Simulation summary

Compound; Symmetry; Functional; Pd 4d PDOS at EF (states/eV/Pd atom); Zr 4d PDOS at EF (states/eV/Zr atom); Ge 4s PDOS at EF (states/eV/Ge atom); Ge 4p PDOS at EF (states/eV/Ge atom)
Pd2ZrGe; Cmcm; r2SCAN; 0.34; 1.00; 0.018; 0.52